First-principles data

Task: estimate the PBEsol+DMFT result for the (10-10) surface of Y3NiGa3Si2 [P-62m] (5.9 Å film).
Answer: computed band gap 0.00 eV